Computed values

[r2SCAN molecular dynamics] WSe2, recoiling W atom, 2H polytype, bonded to 6 Se, 150-atom cell at 0 K, at r2SCAN+rVV10's lattice, kicked along [-0.32 1 -0.68 -0.47], 16° from pointing at a bonded neighbour, on a line that passes 0.7 Å from the Se atom 2.4 Å ahead: maximum kinetic energy of any atom other than the PKA at a recoil energy of 27.1 eV = 13.9 eV, maximum kinetic energy of any atom other than the PKA at a recoil energy of 29.7 eV = 15.4 eV, maximum kinetic energy of any atom other than the PKA at a recoil energy of 35.7 eV = 19.0 eV, maximum kinetic energy of any atom other than the PKA at a recoil energy of 39.1 eV = 21.0 eV, maximum kinetic energy of any atom other than the PKA at a recoil energy of 42.8 eV = 23.2 eV
[r2SCAN molecular dynamics] cubic gallium phosphide (GaP) (No. 216), P knock-on, bonded to 4 Ga, 144-atom cell at 0 K, kicked along [-0.08 -1 -0.75], 33° from pointing at a bonded neighbour, on a line that passes 0.6 Å from the P atom 3.8 Å ahead: maximum kinetic energy of any atom other than the PKA at a recoil energy of 6.91 eV = 1.7 eV, maximum kinetic energy of any atom other than the PKA at a recoil energy of 9.95 eV = 2.3 eV, maximum kinetic energy of any atom other than the PKA at a recoil energy of 11.9 eV = 2.7 eV, maximum kinetic energy of any atom other than the PKA at a recoil energy of 14.3 eV = 3.1 eV, maximum kinetic energy of any atom other than the PKA at a recoil energy of 17.2 eV = 3.5 eV, maximum kinetic energy of any atom other than the PKA at a recoil energy of 18.8 eV = 3.8 eV